DFT results

ωB97M-V//ωB97X-D3(BJ) predicts that the gas-phase dissociation ZrCl(NMe2)2⁺ → ZrCl(NMe2)⁺ + NMe2 (remark: not checked against measurements) has a dissociation energy at 0 K of 4.22 eV.

ωB97M-V//ωB97X-D3(BJ) gives the gas-phase release of a singly charged bromine cation from HfCl2Br2⁺ to form HfCl2Br (remark: not checked against measurements) a dissociation energy at 0 K of 5.61 eV.

ωB97M-V//ωB97X-D3(BJ) predicts that the gas-phase dissociation Rh(Me-amd)(cod)⁺ → Rh(cod) + Me-amd⁺ (rearranged) (Me-amd: N,N'-dimethylacetamidinato, cod: 1,5-cyclooctadiene) (remark: not checked against measurements) has a dissociation energy at 0 K of 5.58 eV.

ωB97M-V//ωB97X-D3(BJ) predicts that the gas-phase dissociation InMe(OH)⁺ → InMe⁺ + OH (remark: not checked against measurements) has a dissociation energy at 0 K of 3.19 eV.

ωB97M-V//ωB97X-D3(BJ) predicts that the gas-phase dissociation FSO3H⁻ (in loosely held pieces) → OSFO2 + H⁻ (parent molecule: fluorosulfonic acid) (remark: not checked against measurements) has a dissociation energy at 0 K of 6.03 eV.

ωB97M-V//ωB97X-D3(BJ) gives the reaction Zr(SH)4⁺(g) → Zr(SH)3⁺(g) + SH(g) (remark: not checked against measurements) a dissociation energy at 0 K of 1.70 eV.

ωB97M-V//ωB97X-D3(BJ) gives the gas-phase dissociation GaH(NMe2)⁻ → Ga(NMe2) + H⁻ (remark: not checked against measurements) a dissociation energy at 0 K of 1.87 eV.

ωB97M-V//ωB97X-D3(BJ) gives the HfH⁺ + F dissociation pathway of isolated HfHF⁺ (remark: not checked against measurements; spin-contaminated) a dissociation energy at 0 K of 6.31 eV.